Simulation summary

crystal  space group  case  theory  remark  result  observed
Ba2CeN6Ti2Y  P21  -  r2SCAN meta-GGA  -  density 5.57 g/cm³; energy above competing phases 31 meV/atom; cohesive energy 5.79 eV/atom  -
AgBa4Cu5  P21/m  (001) facet  r2SCAN meta-GGA  -  surface energy 0.25 J/m²  -
CS3Tl2  Cmcm  (112) facet  r2SCAN+rVV10  -  surface energy 0.20 J/m²  -
As7Ca2Rh12  P-6  -  r2SCAN+rVV10  -  density 9.36 g/cm³; energy above competing phases 6 meV/atom; cohesive energy 5.27 eV/atom; states at Fermi level 0.61 per eV per atom  -
Ga11Ge2In12P23  P3m1  -  r2SCANh  -  density 4.51 g/cm³; energy above competing phases 80 meV/atom  -
Ca4FeMo2NiO12  P-1  -  r2SCAN+U  -  largest atomic moment 3.47 μB; magnetisation 0.00 T; lead of parallel spins over the best other order -12 meV per magnetic atom  -
AuHoNi4  F-43m  -  r2SCAN meta-GGA  -  bulk modulus 165 GPa  -
α-ClCs  -  -  r2SCAN+rVV10  -  shear modulus 13 GPa; Young's modulus 32 GPa  shear modulus = 9.91 GPa (ClCs type, 293 K, Hill average from single-crystal constants, ultrasonic pulse), Young's modulus = 25 GPa
SeTaTe  Cm  -  r2SCAN+D4  -  net magnetic moment 0.00 μB per atom  -
BrPS2Zn4  Pmn21  -  the study of doping limits (r2SCAN, against HSE06's band edges)  -  p-type doping limit above the valence-band top 0.99 eV; n-type doping limit below the conduction-band bottom 1.13 eV; lower doping limit 0.99 eV  -
AsSTa7  P4/mmm  -  a learned potential, on a structure that the potential relaxed and DFT didn't  -  volume by a learned potential, on a structure that it relaxed and DFT didn't 18.76 Å³ per atom; formation energy by a learned potential, on a structure that it relaxed and DFT didn't -0.339 eV per atom; energy above rivals by a learned potential, on a structure that it relaxed and DFT didn't 114 meV per atom  -
Lu2Mg3O6  Cmc21  -  r2SCAN meta-GGA  -  formation energy -3.27 eV per atom  -
AgRb2Te4V  Fddd  -  r2SCAN+rVV10  -  density 4.84 g/cm³; energy above competing phases 57 meV/atom; cohesive energy 3.16 eV/atom  -
Ni2Ga3  P-3m1  -  r2SCAN meta-GGA  -  density 7.98 g/cm³; energy above competing phases -36 meV/atom; cohesive energy 3.98 eV/atom; states at Fermi level 0.26 per eV per atom  -
Ba2HfO6Zr  Fm-3m  neutral missing oxygen atom, O-rich limit  HSE06 hybrid DFT  -  formation energy 6.73 eV  -
PtSe2Sn2  Pca21  -  r2SCAN+rVV10  -  density 7.85 g/cm³; energy above competing phases 62 meV/atom; cohesive energy 4.21 eV/atom  -
BeTe  P63mc  -  HSE06 hybrid DFT  -  volume 22.3 Å³ per atom  -
F8PbY2  C2/m  -  r2SCAN+rVV10  -  density 6.13 g/cm³; energy above competing phases 29 meV/atom; cohesive energy 5.71 eV/atom  -
BaIrO5  P-1  -  HSE06 hybrid DFT  -  calculated band gap 1.40 eV  -
smithsonite (CO3Zn)  R-3c  -  r2SCAN+rVV10  -  net magnetic moment 0.00 μB per atom  -
Sc2VO5  P21/m  -  r2SCAN+U  the magnetic order is undecided  net magnetic moment 0.12 μB per atom  -
Al3C3Sc  P63/mmc  -  r2SCAN+rVV10  -  calculated least direct gap 1.71 eV  -
O33Ta12V  C2  -  r2SCAN meta-GGA  -  volume 13.7 Å³ per atom  -
HfO8Pb3  P2/c  -  HSE06 hybrid DFT  -  calculated least direct gap 1.47 eV  -
ThNi3  Immm  -  r2SCAN+rVV10  -  density 11.13 g/cm³; energy above competing phases 47 meV/atom; cohesive energy 5.60 eV/atom; states at Fermi level 0.88 per eV per atom  -
Al3InS4  P2/m  -  r2SCAN+rVV10  -  shear modulus 16 GPa; Young's modulus 40 GPa  -
Ag2Cs3LiS2Te  P21/m  (001) facet  HSE06, as a correction to r2SCAN+rVV10  -  ionisation energy by HSE06 1.76 eV; electron affinity by HSE06 at the most stable face -0.40 eV  -
MgNaO4Sb  I-42d  -  r2SCAN meta-GGA  -  formation energy -2.06 eV per atom  -
Bi2Zr  Pnma  -  r2SCAN+rVV10  -  formation energy -0.36 eV per atom  -
CHgTa2  P63/mmc  (0001) facet  r2SCAN+rVV10  -  work function 4.09 eV  -
wurtzite BeO  P63mc  -  QSGW with the vertex  -  band gap by QSGW with the vertex 11.56 eV; least direct gap by QSGW with the vertex 11.56 eV  band gap = 10.6 eV
Y6Mg6N4Se7Br2F2  C2/m  -  r2SCAN meta-GGA  -  bulk modulus 74 GPa  -